Computed values

compound	system	method	remark	q$_{Bader}$(reacting H) at the TS [e]	q$_{Bader}$(reacting Pd) at the TS [e]
SiO$_{2}$ (amorphous, OH coverage 4.1 nm⁻²)	reaction O-H* + O-Pd(acac)* → (O)2Pd* + Hacac (later ligand exchange; following O-H* + Pd(acac)2 → O-Pd(acac)* + Hacac; the grafted Pd is bonded to one O and one OH of the surface), calculated in a cell of 1.45 square nanometers	r²SCAN+rVV10	one patch of a glass that a learned potential made; charges from the smooth valence density	0.68	0.95